At the r2SCAN on r2SCAN+rVV10 geometries level, adsorbed atomic O on bare monoclinic HfO2(001) (coverage 0.95 per nm²) (remark: the surface is metastable, as it has a lower form) shows an adsorbate-induced VL shift vs. the surface before adsorption of 0.11 eV.